{"formula": "Ir₅Cu₂Ni", "sg": "R3̄m", "xc": "MACE-MPA-0 (machine-learned potential)", "formation energy [eV per atom]": 0.30}